First-principles data

Q: What does r2SCAN+rVV10 give for the (130) surface of CuMgInTe3 [C2221]?
A: The specific surface energy is 0.47 J/m².

Measurements on KAgCO3 (phase not stated) find a density of 3.769 g/cm³.
Task: estimate the r2SCAN+rVV10 result for KAgCO3 [Ibca].
Answer: D_calc 4.12 g/cm3, E_compound − E_competing phases -39 meV per atom and E_coh 4.83 eV/atom